Calculated properties

We ran optB88-vdW//r2SCAN+rVV10 on the reaction MoOCl4 → MoOCl3* + Cl* on Cu2O(100) with 5.6 bridging OH/nm² (model of native copper oxide) (1.43 nm² periodic slab model) (remark: r2SCAN+rVV10 missed its lab check on barriers; a spin crossing wasn't calculated; an electron probably moves on adsorption) and found that its transition-state energy relative to the adsorbed state is 0.57 eV.
We ran PBEsol ΔSCF on r2SCAN geometries on interstitial H in InGaZnO4 (P2/m) (Ga and Zn ordered in rows, charge +1, atom: Ga with 4 O at 1.85 to 1.88 Å, 3.6 Å from the defect) (remark: such values missed their lab check, which had only other elements) and found that its ΔBE(Ga 2p) vs. defect-free bulk is 0.58 eV.
When gaseous AlMe(GeH3) (name: (germyl)(methyl)aluminium) is calculated with ωB97M-V//ωB97X-D3(BJ) (remark: not checked against measurements), the adiabatic electron affinity EA_ad is 1.55 eV.
When the aqueous cleavage of the In-O bond of [In(OH)3-OSi(OH)3]⁻ (a cluster model of a silicate of In) by acid hydrolysis with H3O⁺ (hydrolysis reaction, 3 additional explicit waters, etchant concentration 1 mol/L) is calculated with LC-ωPBE-D3(BJ)/SMD//B3LYP-D4 (remark: this method missed its lab check; includes the metal's uptake of water; the metal may hold too few waters; forms with a further bridge, which can be much lower, were left out), the Gibbs free energy of the reactant complex relative to the separated reactants at 25 °C is -43.9 kJ mol⁻¹, the free energy barrier to In–O bond breaking measured from the isolated reactants at 25 °C is -6.3 kJ mol⁻¹ and the ΔG_PC relative to isolated reactants (T = 25 °C) is -32.8 kJ mol⁻¹.
When the reaction cymene* + O* → cyclo[C(CH(CH2)(CH3))CHCHC(CH3)CHCH]* + OH* on Ru(10-15) (cymene: p-cymene) is calculated with harmonic transition-state theory on optB88-vdW//rev-vdW-DF2 (remark: the same calculation in rev-vdW-DF2 missed its lab check on barriers), the base-10 logarithm of the per-site forward rate constant in s⁻¹ at 200 °C and unit coverages is -2.4, the base-10 logarithm of the per-site forward rate constant in s⁻¹ at 300 °C and unit coverages is 0.3, the base-10 logarithm of the per-site forward rate constant in s⁻¹ at 400 °C and unit coverages is 2.2 and the common logarithm of the rate constant of the back reaction in s⁻¹ per site, at 300 °C and unit coverages is -0.2.
We ran r²SCAN on an O atom (bonded to 3 In; 3.25 Å from the defect) at an O vacancy holding one H (charge -1; as H on metal; the missing O was bonded to 1 In and 2 Ga; nearest metals Zn at 1.7 Å, In at 1.8 Å, In at 2.3 Å, In at 2.4 Å and Ga at 3.5 Å) in amorphous oxide with a metal composition of In:Ga:Zn = 4:1:1 (remark: not checked against measurements; a learned potential made the glass; metals trap two of the electrons, and in HSE06 such forms are almost never as stable as charge +1; without the cell's charged background, about 0.2 eV higher per unit of positive charge; with the core hole its sign may differ) and found that its O 1s BE shift (initial state only) vs. mean O BE of the defect-free film is 0.01 eV and its initial-state chemical shift of the O 1s XPS binding energy from the same atom's defect-free value is -0.14 eV.
We ran B2GP-PLYP-D3(BJ)//ωB97X-D3(BJ) on the gas-phase dissociation Ta(NtBu)Br → TaBr + NtBu (remark: not checked against measurements; includes a large, rough spin-orbit shift; a ground state's spin is unsure; spin-contaminated) and found that its bond dissociation energy (BDE) at 0 K is 6.37 eV.
When a perovskite cell of 8 CaTiO3 units with 6 of its titanium atoms replaced by hafnium (one SQS realization, zero-stress geometry, s.g. P1) is calculated with DFT-LDA (remark: not checked against measurements), the computed bandgap is 3.17 eV.